Simulation summary

## a shorted capacitor of wurtzite Al0.67Sc0.33N (0001) on Al(111) and under Ru(0001), 8 cation planes thick, ordered alloy with zigzag chains of the rarer cation, fcc Al and hcp Ru strained to fit the film, abrupt single-domain model
PBEsol on r2SCAN+rVV10 geometries results
remark: not checked against measurements; an electrode reconstructed; such voltages were far off in lab checks, mostly with the wrong sign
top-minus-bottom electron barrier asymmetry at D = 0, expressed as a voltage: 0.49 V